First-principles data

When Fr$_{2}$Ag$_{2}$TiS$_{4}$ in P4$_{2}$/mcm is calculated with r2SCAN+rVV10, the average net Bader charge per Fr atom is 0.82 e, the average net Bader charge per Ag atom is 0.34 e, the average net Bader charge per Ti atom is 1.75 e and the average net Bader charge per S atom is -1.02 e.
We ran r2SCAN on UScPt6 in P4/mmm and found that its average net Bader charge per U atom is 1.78 e, its average net Bader charge per Sc atom is 1.74 e and its average net Bader charge per Pt atom is -0.59 e.
We ran r2SCAN+rVV10 on Ag$_{5}$TeSe$_{2}$ in I4/mmm and found that its average net Bader charge per Ag atom is 0.29 e, its average net Bader charge per Te atom is -0.36 e and its average net Bader charge per Se atom is -0.53 e.
We ran r2SCAN on Sc5Mg2Pt2In in P4/mbm and found that its average net Bader charge per Sc atom is 1.42 e, its average net Bader charge per Mg atom is 0.59 e, its average net Bader charge per Pt atom is -3.08 e and its average net Bader charge per In atom is -2.15 e.
When CsKCN$_{2}$ in Cm is calculated with r2SCAN, the average net Bader charge per Cs atom is 0.82 e, the average net Bader charge per K atom is 0.85 e, the average net Bader charge per C atom is 1.56 e and the average net Bader charge per N atom is -1.62 e.
We ran r2SCAN on MnSn$_{2}$S$_{4}$ in Cmmm and found that its average net Bader charge per Mn atom is 1.30 e, its average net Bader charge per Sn atom is 1.32 e and its average net Bader charge per S atom is -0.99 e.
We ran r2SCAN on Ni3Pt2Au in P4/mmm and found that its average net Bader charge per Ni atom is 0.40 e, its average net Bader charge per Pt atom is -0.43 e and its average net Bader charge per Au atom is -0.34 e.
We ran r2SCAN on Zr$_{4}$RhPd in Cmmm and found that its average net Bader charge per Rh atom is -1.75 e and its average net Bader charge per Pd atom is -1.48 e.
We ran r2SCAN+rVV10 on MnTeI in Pmmn and found that its average net Bader charge per Mn atom is 1.02 e, its average net Bader charge per Te atom is -0.57 e and its average net Bader charge per I atom is -0.46 e.
When AuIn8Sn2 in C2/m is calculated with r2SCAN, the average net Bader charge per Au atom is -0.92 e, the average net Bader charge per In atom is 0.17 e and the average net Bader charge per Sn atom is -0.23 e.
We ran r2SCAN+rVV10 on Fr$_{2}$Pa$_{2}$S$_{5}$ in Cmce and found that its average net Bader charge per Fr atom is 0.80 e, its average net Bader charge per Pa atom is 2.17 e and its average net Bader charge per S atom is -1.19 e.
When CuCoF$_{5}$ in C2/c is calculated with r2SCAN+U, the average net Bader charge per Cu atom is 1.46 e, the average net Bader charge per Co atom is 2.03 e and the average net Bader charge per F atom is -0.70 e.
We ran r2SCAN on Zn3InGaO6 in Cm and found that its average net Bader charge per Zn atom is 1.31 e, its average net Bader charge per In atom is 1.95 e, its average net Bader charge per Ga atom is 1.95 e and its average net Bader charge per O atom is -1.30 e.
We ran r2SCAN on ScCuSi$_{2}$ in Cmcm and found that its average net Bader charge per Sc atom is 1.56 e, its average net Bader charge per Cu atom is -0.73 e and its average net Bader charge per Si atom is -0.41 e.
When ErPt$_{2}$Si$_{2}$ in I4/mmm is calculated with r2SCAN, the average net Bader charge per Er atom is 1.74 e, the average net Bader charge per Pt atom is -1.38 e and the average net Bader charge per Si atom is 0.51 e.
When IrCu$_{2}$Zn$_{8}$ in Immm is calculated with r2SCAN, the average net Bader charge per Ir atom is -1.14 e, the average net Bader charge per Cu atom is -0.31 e and the average net Bader charge per Zn atom is 0.22 e.
When Ba$_{7}$In$_{4}$ in P$\bar{6}$m2 is calculated with r2SCAN, the average net Bader charge per Ba atom is 0.96 e and the average net Bader charge per In atom is -1.69 e.
When Fr$_{4}$TlF$_{5}$ in I4 is calculated with r2SCAN, the average net Bader charge per Fr atom is 0.90 e, the average net Bader charge per Tl atom is 0.79 e and the average net Bader charge per F atom is -0.88 e.
We ran r2SCAN on Ni$_{7}$GaAs$_{2}$ in I4/mmm and found that its average net Bader charge per Ni atom is 0.01 e, its average net Bader charge per Ga atom is 0.44 e and its average net Bader charge per As atom is -0.24 e.
We ran r2SCAN on TlAgF$_{4}$ in Cmmm and found that its average net Bader charge per Tl atom is 1.89 e, its average net Bader charge per Ag atom is 0.87 e and its average net Bader charge per F atom is -0.69 e.
We ran r2SCAN on CeScSi3 in Cmcm and found that its average net Bader charge per Ce atom is 1.34 e, its average net Bader charge per Sc atom is 1.48 e and its average net Bader charge per Si atom is -0.94 e.
We ran r2SCAN on Na$_{2}$Y$_{2}$SnS$_{6}$ in C2/m and found that its average net Bader charge per Na atom is 0.87 e, its average net Bader charge per Y atom is 2.04 e, its average net Bader charge per Sn atom is 1.71 e and its average net Bader charge per S atom is -1.26 e.
When NaUPd$_{6}$ in P4/mmm is calculated with r2SCAN, the average net Bader charge per Na atom is 0.78 e, the average net Bader charge per U atom is 1.62 e and the average net Bader charge per Pd atom is -0.40 e.
When Cs$_{2}$GeSiTe$_{4}$ in Fddd is calculated with r2SCAN+rVV10, the average net Bader charge per Cs atom is 0.79 e, the average net Bader charge per Ge atom is 0.38 e, the average net Bader charge per Si atom is 0.86 e and the average net Bader charge per Te atom is -0.71 e.